First-principles data

Y3Ag3SnS8 [R-3m]
functional: r2SCAN + spin-orbit coupling
remark: The undoped crystal's own electrons and holes change the coefficient by 10 μV/K or more up to 10¹⁹ per cm³ at 600 K and up to 10²⁰ at 900 K, and the second set's often at heavier doping and lower temperature too. Those values, of which some even have their sign reversed, hang on the gap, and on giving electrons and holes the same relaxation time. r2SCAN usually makes a gap too narrow. HSE06 gives these bands a gap of 1.05 eV
undoped Seebeck coefficient at 300 K in the density-of-states scattering model: -628 μV K⁻¹
undoped Seebeck coefficient at 600 K in the density-of-states scattering model: -329 μV K⁻¹
undoped Seebeck coefficient at 900 K in the density-of-states scattering model: -242 μV K⁻¹

Cd7ZnTe8 [F-43m]
functional: HSE06 + spin-orbit coupling
undoped Seebeck coefficient at 900 K in the density-of-states scattering model: -733 μV K⁻¹

Nowotny–Juza lithium zinc arsenide
functional: r2SCAN + spin-orbit coupling
undoped Seebeck coefficient at 600 K in the density-of-states scattering model: -924 μV K⁻¹
undoped Seebeck coefficient at 900 K in the density-of-states scattering model: -606 μV K⁻¹

open-framework silicon (Si24)
functional: HSE06 + spin-orbit coupling
undoped Seebeck coefficient at 600 K in the density-of-states scattering model: 513 μV K⁻¹
undoped Seebeck coefficient at 900 K in the density-of-states scattering model: 319 μV K⁻¹

Y3O3S [R-3, #148]
functional: r2SCAN + spin-orbit coupling
remark: The undoped crystal's own electrons and holes change the coefficient by 10 μV/K or more up to 10¹⁸ per cm³ at 600 K and up to 10¹⁹ at 900 K, and the second set's often at heavier doping and lower temperature too. Those values, of which some even have their sign reversed, hang on the gap, and on giving electrons and holes the same relaxation time. r2SCAN usually makes a gap too narrow. HSE06 gives these bands a gap of 1.39 eV
undoped Seebeck coefficient at 600 K in the density-of-states scattering model: -746 μV K⁻¹
undoped Seebeck coefficient at 900 K in the density-of-states scattering model: -498 μV K⁻¹

Ag2GeP2 [I-42d]
functional: HSE06 + spin-orbit coupling
undoped Seebeck coefficient at 300 K in the density-of-states scattering model: 120 μV K⁻¹
undoped Seebeck coefficient at 600 K in the density-of-states scattering model: 33 μV K⁻¹
undoped Seebeck coefficient at 900 K in the density-of-states scattering model: -4 μV K⁻¹

ordered In0.75Al0.25Sb [P-43m, #215]
functional: HSE06 + spin-orbit coupling
undoped Seebeck coefficient at 600 K in the density-of-states scattering model: -477 μV K⁻¹
undoped Seebeck coefficient at 900 K in the density-of-states scattering model: -313 μV K⁻¹

V2MoO8 [C2/m]
functional: r2SCAN + spin-orbit coupling
remark: The undoped crystal's own electrons and holes change the coefficient by 10 μV/K or more up to 10²⁰ per cm³ at 300 K, up to 10²¹ at 600 K and up to 10²¹ at 900 K, and the second set's often at heavier doping and lower temperature too. Those values, of which some even have their sign reversed, hang on the gap, and on giving electrons and holes the same relaxation time. r2SCAN usually makes a gap too narrow. HSE06 gives these bands a gap of 0.82 eV
undoped Seebeck coefficient at 300 K in the density-of-states scattering model: -236 μV K⁻¹
undoped Seebeck coefficient at 600 K in the density-of-states scattering model: -146 μV K⁻¹
undoped Seebeck coefficient at 900 K in the density-of-states scattering model: -115 μV K⁻¹

antiperovskite Nd3InC
functional: r2SCAN + spin-orbit coupling
remark: The undoped crystal's own electrons and holes change the coefficient by 10 μV/K or more up to 10²¹ per cm³ at 300 K, up to 10²¹ at 600 K and up to 10²¹ at 900 K, and the second set's often at heavier doping and lower temperature too. Those values hang on the overlap, and on giving electrons and holes the same relaxation time. r2SCAN can close a real gap. In the DFT code and without spin-orbit coupling, HSE06 gives these bands no gap
undoped Seebeck coefficient at 300 K in the density-of-states scattering model: 14 μV K⁻¹
undoped Seebeck coefficient at 600 K in the density-of-states scattering model: 13 μV K⁻¹
undoped Seebeck coefficient at 900 K in the density-of-states scattering model: -3 μV K⁻¹

Cu2HgSiSe2S2 [Fmm2]
functional: r2SCAN + spin-orbit coupling
remark: The undoped crystal's own electrons and holes change the coefficient by 10 μV/K or more up to 10¹⁸ per cm³ at 600 K and up to 10¹⁹ at 900 K, and the second set's often at heavier doping and lower temperature too. Those values, of which some even have their sign reversed, hang on the gap, and on giving electrons and holes the same relaxation time. r2SCAN usually makes a gap too narrow. HSE06 gives these bands a gap of 1.30 eV
undoped Seebeck coefficient at 300 K in the density-of-states scattering model: -890 μV K⁻¹
undoped Seebeck coefficient at 600 K in the density-of-states scattering model: -420 μV K⁻¹
undoped Seebeck coefficient at 900 K in the density-of-states scattering model: -261 μV K⁻¹

CuInS2 (copper indium sulfide) [Pna2_1, #33]
functional: r2SCAN + spin-orbit coupling
remark: The undoped crystal's own electrons and holes change the coefficient by 10 μV/K or more up to 10¹⁹ per cm³ at 600 K and up to 10²⁰ at 900 K, and the second set's often at heavier doping and lower temperature too. Those values, of which some even have their sign reversed, hang on the gap, and on giving electrons and holes the same relaxation time. r2SCAN usually makes a gap too narrow. HSE06 gives these bands a gap of 1.21 eV
undoped Seebeck coefficient at 300 K in the density-of-states scattering model: -600 μV K⁻¹
undoped Seebeck coefficient at 600 K in the density-of-states scattering model: -276 μV K⁻¹
undoped Seebeck coefficient at 900 K in the density-of-states scattering model: -174 μV K⁻¹

α-ZrI2 [P21/m]
functional: r2SCAN + spin-orbit coupling
remark: The undoped crystal's own electrons and holes change the coefficient by 10 μV/K or more up to 10¹⁸ per cm³ at 300 K, up to 10²⁰ at 600 K and up to 10²⁰ at 900 K, and the second set's often at heavier doping and lower temperature too. Those values, of which some even have their sign reversed, hang on the gap, and on giving electrons and holes the same relaxation time. r2SCAN usually makes a gap too narrow. HSE06 gives these bands a gap of 0.64 eV
undoped Seebeck coefficient at 300 K in the density-of-states scattering model: 291 μV K⁻¹
undoped Seebeck coefficient at 600 K in the density-of-states scattering model: 132 μV K⁻¹
undoped Seebeck coefficient at 900 K in the density-of-states scattering model: 34 μV K⁻¹

Sr4SbPO [I4mm]
functional: r2SCAN + spin-orbit coupling
undoped Seebeck coefficient at 900 K in the density-of-states scattering model: -692 μV K⁻¹

Bi2O2Se (bismuth oxyselenide) [I4/mmm, #139]
functional: HSE06 + spin-orbit coupling
undoped Seebeck coefficient at 600 K in the density-of-states scattering model: -658 μV K⁻¹
undoped Seebeck coefficient at 900 K in the density-of-states scattering model: -427 μV K⁻¹

Mg2ScNbN4 [P2/m]
functional: HSE06 + spin-orbit coupling
undoped Seebeck coefficient at 600 K in the density-of-states scattering model: -751 μV K⁻¹
undoped Seebeck coefficient at 900 K in the density-of-states scattering model: -556 μV K⁻¹

Cu3NbTe3Se [R3m, #160]
functional: r2SCAN + spin-orbit coupling
remark: The undoped crystal's own electrons and holes change the coefficient by 10 μV/K or more up to 10¹⁸ per cm³ at 900 K, and the second set's often at heavier doping and lower temperature too. Those values hang on the gap, and on giving electrons and holes the same relaxation time. r2SCAN usually makes a gap too narrow. HSE06 gives these bands a gap of 1.40 eV
undoped Seebeck coefficient at 600 K in the density-of-states scattering model: 785 μV K⁻¹
undoped Seebeck coefficient at 900 K in the density-of-states scattering model: 516 μV K⁻¹

Sb2TeS2 [R-3m, #166]
functional: r2SCAN + spin-orbit coupling
remark: The undoped crystal's own electrons and holes change the coefficient by 10 μV/K or more up to 10¹⁸ per cm³ at 600 K and up to 10¹⁹ at 900 K, and the second set's often at heavier doping and lower temperature too. Those values, of which some even have their sign reversed, hang on the gap, and on giving electrons and holes the same relaxation time. r2SCAN usually makes a gap too narrow. HSE06 gives these bands a gap of 1.08 eV
undoped Seebeck coefficient at 600 K in the density-of-states scattering model: -576 μV K⁻¹
undoped Seebeck coefficient at 900 K in the density-of-states scattering model: -381 μV K⁻¹

BaCu2GeSeS3 [P1, #1]
functional: HSE06 + spin-orbit coupling
undoped Seebeck coefficient at 900 K in the density-of-states scattering model: -454 μV K⁻¹

Ru2HfSi [Fm-3m, #225]
functional: HSE06 + spin-orbit coupling
undoped Seebeck coefficient at 600 K in the density-of-states scattering model: 636 μV K⁻¹
undoped Seebeck coefficient at 900 K in the density-of-states scattering model: 423 μV K⁻¹

wurtzite boron arsenide [P6_3mc, #186]
functional: HSE06 + spin-orbit coupling
undoped Seebeck coefficient at 900 K in the density-of-states scattering model: 606 μV K⁻¹

β-SnSe [Cmcm]
functional: HSE06 + spin-orbit coupling
undoped Seebeck coefficient at 300 K in the density-of-states scattering model: 477 μV K⁻¹
undoped Seebeck coefficient at 600 K in the density-of-states scattering model: 159 μV K⁻¹
undoped Seebeck coefficient at 900 K in the density-of-states scattering model: 31 μV K⁻¹

ordered Hf0.5Ti0.5Se2 [P2/m, #10]
functional: HSE06 + spin-orbit coupling
undoped Seebeck coefficient at 300 K in the density-of-states scattering model: 452 μV K⁻¹
undoped Seebeck coefficient at 600 K in the density-of-states scattering model: 244 μV K⁻¹
undoped Seebeck coefficient at 900 K in the density-of-states scattering model: 175 μV K⁻¹

LaP2 (lanthanum diphosphide) [Cc, #9]
functional: r2SCAN + spin-orbit coupling
remark: The undoped crystal's own electrons and holes change the coefficient by 10 μV/K or more up to 10¹⁸ per cm³ at 600 K and up to 10¹⁹ at 900 K, and the second set's often at heavier doping and lower temperature too. Those values, of which some even have their sign reversed, hang on the gap, and on giving electrons and holes the same relaxation time. r2SCAN usually makes a gap too narrow. HSE06 gives these bands a gap of 1.02 eV
undoped Seebeck coefficient at 600 K in the density-of-states scattering model: -439 μV K⁻¹
undoped Seebeck coefficient at 900 K in the density-of-states scattering model: -362 μV K⁻¹

AlAsS3 [C2/m, #12]
functional: r2SCAN + spin-orbit coupling
remark: The undoped crystal's own electrons and holes change the coefficient by 10 μV/K or more up to 10¹⁸ per cm³ at 900 K, and the second set's often at heavier doping and lower temperature too. Those values hang on the gap, and on giving electrons and holes the same relaxation time. r2SCAN usually makes a gap too narrow. HSE06 gives these bands a gap of 1.98 eV
undoped Seebeck coefficient at 900 K in the density-of-states scattering model: -728 μV K⁻¹